DFT results

## BaAu2O4 (I41/a)
r²SCAN for the defects, against the other code's G0W0 band edges results
p-type doping limit above the G0W0 VBM: -0.99 eV
n-type dopability limit E_C − E_F (E_C from one-shot GW): -0.43 eV

## monoclinic MgNa₂Nb₄O₈ (P2/m)
r²SCAN for the defects, against the other code's G0W0 band edges results
p-type doping limit above the G0W0 VBM: 0.27 eV
n-type dopability limit E_C − E_F (E_C from one-shot GW): 1.81 eV

## Ba2TiSnO6 (Fm-3m)
r²SCAN for the defects, against the other code's G0W0 band edges results
p-type doping limit above the G0W0 VBM: 1.05 eV
n-type dopability limit E_C − E_F (E_C from one-shot GW): 1.22 eV

## tetragonal Ba₅O₁₃Sn₄ (I4/mmm)
r²SCAN for the defects, against the other code's G0W0 band edges results
p-type doping limit above the G0W0 VBM: 1.20 eV
n-type dopability limit E_C − E_F (E_C from one-shot GW): -1.17 eV

## trigonal lanthanum oxyselenide (P3̄m1)
r²SCAN for the defects, against the other code's G0W0 band edges results
p-type doping limit above the G0W0 VBM: 0.56 eV
n-type dopability limit E_C − E_F (E_C from one-shot GW): -0.36 eV

## tetragonal AcCsO₇Ta₂ (P4/mmm)
r²SCAN for the defects, against the other code's G0W0 band edges results
p-type doping limit above the G0W0 VBM: 1.84 eV

## cubic boron arsenide
r²SCAN for the defects, against the other code's G0W0 band edges results
p-type doping limit above the G0W0 VBM: -0.51 eV
n-type dopability limit E_C − E_F (E_C from one-shot GW): -0.42 eV

## Sr3SnNb8O24 (P1)
r²SCAN for the defects, against the other code's G0W0 band edges results
p-type doping limit above the G0W0 VBM: 1.81 eV

## rhombohedral KNbO3 (R3m)
r²SCAN for the defects, against the other code's G0W0 band edges results
p-type doping limit above the G0W0 VBM: 1.32 eV
n-type dopability limit E_C − E_F (E_C from one-shot GW): -0.68 eV

## cubic zinc peroxide
r²SCAN for the defects, against the other code's G0W0 band edges results
p-type doping limit above the G0W0 VBM: -0.11 eV

## monoclinic ordered Mg₀.₈Zn₀.₂O (C2/m)
r²SCAN for the defects, against the other code's G0W0 band edges results
p-type doping limit above the G0W0 VBM: 1.21 eV
n-type dopability limit E_C − E_F (E_C from one-shot GW): 1.68 eV

## orthorhombic FHNa₂O₁₂Sb₂Te₂ (Imm2)
r²SCAN for the defects, against the other code's G0W0 band edges results
p-type doping limit above the G0W0 VBM: 2.76 eV
n-type dopability limit E_C − E_F (E_C from one-shot GW): -0.09 eV